{"compound": "rhombohedral Hg2 Mg2 S5 Zn1", "space_group": "R3m", "system": "lattice fixed to that of Cd₂Hg₂ZnS₅", "method": "HLE17", "calculated smallest direct gap [eV]": 1.296}
{"compound": "cubic Ba2 O6 Pd1 Ti1", "space_group": "Fm3̄m", "system": "lattice fixed to that of Ba₂ZrPdO₆", "method": "LDA", "calculated smallest direct gap [eV]": 0.455}
{"compound": "rhombohedral Ag1 Cl6 Ta1", "space_group": "R3̄", "system": "external pressure of 1 GPa", "method": "HSE06", "calculated smallest direct gap [eV]": 3.220}
{"compound": "monoclinic B1 Ga2 N1 P2", "space_group": "Cm", "method": "HSE06", "calculated smallest direct gap [eV]": 1.441}
{"compound": "monoclinic In1 K2 Lu1 O4", "space_group": "P2/m", "method": "r2SCAN", "calculated smallest direct gap [eV]": 3.010}
{"compound": "monoclinic ordered AlP₀.₄As₀.₆", "space_group": "Cm", "method": "HISS", "calculated smallest direct gap [eV]": 2.849}
{"compound": "orthorhombic Cd1 Cs1 Cu1 Te2", "space_group": "Cmme", "method": "PBEsol+D3", "calculated smallest direct gap [eV]": 1.928}
{"compound": "orthorhombic Hf1 O4 Sr2", "space_group": "Pbam", "system": "under biaxial strain of +3% in the (001) plane", "method": "HSE06", "calculated smallest direct gap [eV]": 4.988, "energy relative to the unstrained cell [meV/atom]": 19.66, "mean in-plane stress, positive in tension [GPa]": 6.722}
{"compound": "trigonal Pt1 S3 Se5 Zr3", "space_group": "P3m1", "method": "rVV10", "remark": "doubtful: the gap is so narrow that the bands may be crossed or inverted", "calculated smallest direct gap [eV]": 0.684}
{"compound": "orthorhombic S2 Zr1", "space_group": "Pbca", "method": "PBEsol", "calculated smallest direct gap [eV]": 0.805}
{"compound": "orthorhombic Be1 Hg1 S2", "space_group": "Pmn2₁", "method": "HSE06", "calculated smallest direct gap [eV]": 2.080, "hole mass (harmonic mean over directions) [m_e]": 0.905}
{"compound": "trigonal Cd4 Se1 Te5 Zn2", "space_group": "P3m1", "system": "under biaxial strain of +3% in the (0001) plane", "method": "HSE06", "calculated smallest direct gap [eV]": 1.300, "energy relative to the unstrained cell [meV/atom]": 13.83, "mean in-plane stress, positive in tension [GPa]": 2.220}